Calculations on Br2 Ge2 Te1 (space group R3̄m, No. 166) with vdW-DF-cx yield a net spin moment of 0.00 Bohr magnetons per atom.
Calculations on Br1 F3 Ge1 Rb1 (space group P1, No. 1) with r²SCAN yield an energy relative to the most stable decomposition products of 39 meV per atom.
Calculations on F2 Ge1 O1 Sn1 (space group C2/m, No. 12) with r²SCAN+rVV10 yield a net spin moment of 0.00 Bohr magnetons per atom.
With BSE on r²SCAN, we obtain for Cs2LiAlF6 (space group P-3m1) a Li K-edge linear dichroism of 8.3 Mb and a redshift of the first lithium K-edge peak from the conduction band onset by the Bethe-Salpeter equation of 1.0 eV.
Calculations on Ge1 H1 (space group P6₃mc, No. 186) with HSE yield a calculated bandgap energy of 1.78 eV.
With r²SCAN, we obtain for Nb1 Ni2 P16 Ti1 (space group P312, No. 149) an enthalpy of formation of -0.37 eV atom⁻¹.
With r²SCAN with independent particles and HSE06's gap, we obtain for C4 Hg1 N4 S4 Sr1 (space group I222, No. 23) (gap: HSE06, wavelength: 589, thickness: 500) an ion-clamped dielectric constant within the independent-particle approximation (IPA) of 3.73.
Calculations on PdPt4InSi (space group P4/mmm) with r²SCAN yield a ρ(300 K) of 9.5 uOhm cm.
Calculations on Hg5 Li1 (space group P6̄2m, No. 189) with anisotropic Eliashberg theory in PBEsol yield a critical temperature within the anisotropic Migdal–Eliashberg formalism of 2.6 K.
Calculations on CsCl-type CoBe with r²SCAN yield an enthalpy of formation of -0.17 eV atom⁻¹.
Calculations on Ti2Sn (space group P21/m) with r²SCAN yield a theoretical density of 6.15 g/cc, an E_coh of 4.55 eV atom⁻¹ and a DOS at E_F of 0.282 per eV per atom.
With HSE, we obtain for Al1 Cu1 S4 Zn2 (space group I4̄, No. 82) a calculated smallest valence-to-conduction band separation at the same k-point of 2.98 eV, a theoretical density of 3.76 g/cc and an energy relative to the most stable decomposition products of 5 meV per atom.
With r²SCAN+rVV10, we obtain for In2 Se2 Te3 (space group Cmc2₁, No. 36) an average electron effective mass of 0.36 mₑ.
Calculations on Li6MgO4 (space group P42/nmc) with r²SCAN yield a calculated bandgap energy of 5.37 eV.
Calculations on Au1 Sn3 Sr1 (space group P4/nmm, No. 129) with r²SCAN yield a theoretical density of 7.56 g/cc, an energy relative to the most stable decomposition products of 81 meV per atom, an E_coh of 3.41 eV atom⁻¹ and a DOS at E_F of 0.30 per eV per atom.
With r²SCAN+rVV10, we obtain for LiSr2Sn3 (space group P6/mmm) a plasma frequency maximized over polarization directions of 3.68 eV and a plasma frequency spread Δω_p (max − min) of 1.86 eV.
With r²SCAN, we obtain for Ti4NiH5 (space group Cmc21) an enthalpy of formation of -0.45 eV atom⁻¹.
Calculations on Ge1 Na2 O6 Te1 (space group R3, No. 146) with r²SCAN yield an average electron effective mass of 0.46 mₑ.
With r²SCAN+D3, we obtain for SrCd2Br3Cl3 (space group P31m) an enthalpy of formation of -1.69 eV atom⁻¹.
With DD-r²SCANH with spin-orbit coupling, we obtain for K1 S2 Y1 (space group R3̄m, No. 166) an energy by which the lowest direct gap exceeds the band gap with the DD-r2SCANH functional of 0.80 eV.
With r²SCAN, we obtain for Bi2 F8 O4 Pb5 (space group I4/mmm, No. 139) an optical permittivity ε_opt of 4.30.
Calculations on LiLu2In (space group Fm-3m) with r²SCAN yield a cell volume per atom of 23.9 Å³ per atom.
Calculations on AlB2-type TiB₂ with PBEsol, fully quasi-harmonic yield a mean linear thermal expansion coefficient at 300 K (full QHA, PBEsol) of 4.9 ppm/°C. In experiments on it, the linear thermal expansion coefficient is 8 10⁻⁶/K.
Calculations on Al2 C3 Pa1 Y1 (space group P2₁/m, No. 11) with r²SCAN yield a cell volume per atom of 14.4 Å³ per atom.
With r²SCAN+rVV10, we obtain for LiNb2O4Br3 (space group Cmm2) a cell volume per atom of 18.4 Å³ per atom.
With rev-vdW-DF2, we obtain for F3 In1 Sn1 (space group Cm, No. 8) a cell volume per atom of 20.8 Å³ per atom.
Calculations on LaSn (space group Cmcm) with r²SCAN yield a ρ(300 K) of 60.8 uOhm cm.
Calculations on Ag1 Li1 Se1 (space group F4̄3m, No. 216) with r²SCAN yield a net spin moment of 0.00 Bohr magnetons per atom.
Calculations on Mg1 Na2 Sn1 (space group P6₃/mmc, No. 194) with r²SCAN+rVV10, averaged at 300 K yield an average effective mass of holes of 0.52 mₑ.
With r²SCAN, we obtain for ordered Cs₀.₅Rb₀.₅Cl (space group Fm3̄m, No. 225) a theoretical density of 3.62 g/cc, an energy relative to the most stable decomposition products of 22 meV per atom and an E_coh of 3.22 eV atom⁻¹.
With a calculation of effective masses (r²SCAN on HSE06's structure, without spin-orbit coupling), we obtain for Ga1 Ge1 P3 Zn1 (space group Cm, No. 8) an average effective mass of holes of 0.33 mₑ, an electron effective mass for density of states calculations of 0.42 mₑ, a smallest principal value of the conduction-band effective mass tensor of 0.13 mₑ, a heaviest principal electron mass of 0.44 mₑ, an interband spacing to the next-higher band at the electron band edge of 1.07 eV and a m*_DOS,h of 0.78 mₑ.
Calculations on Ta3RhH (space group Ama2) with r²SCAN+rVV10 yield an enthalpy of formation of -0.27 eV atom⁻¹.